Task: estimate the rev-vdW-DF2 result for an ordered monolayer of the carboxylic acid C12H24O3 (R-COOH → RCOO* + ½ H2, R = 11-hydroxyundecyl) on bare Ag(111) (4.63 molecules per nm², 1 per cell) (remark: this kind of calculation missed its lab check).
Answer: z_max(molecules) − z_max(uncoated surface), excluding H atoms 14.4 Å